DFT results

Calculations on O on N's site next to Zr on Al's site in wurtzite AlN (P63mc) (charge -1, spin 1/2, about Cs symmetry, nucleus: Al with 4 N at 1.87 to 1.89 Å, 2.95 Å from the atom with the most spin, mean of 2 alike) with r2SCAN on HSE06 geometries (remark: the isotropic part lacks core polarization) yield an isotropic ²⁷Al hyperfine coupling a of 6.09 MHz and an axial ²⁷Al hyperfine coupling b (A∥ = a + 2b) of 0.91 MHz.
Calculations on Cl$_{\mathrm{O}}$-La$_{\mathrm{Al}}$ in alpha-alumina (charge 0, spin 1/2, about C1 symmetry, nucleus: Al with 5 O at 1.79 to 1.95 Å and 1 Cl at 2.25 Å, 3.4 Å from the atom with the most spin) with r2SCAN on HSE06 geometries (remark: this charge is never the stable one; the isotropic part lacks core polarization) yield an isotropic ²⁷Al hyperfine coupling a of 61.2 MHz and an axial ²⁷Al hyperfine coupling b (A∥ = a + 2b) of 1.15 MHz.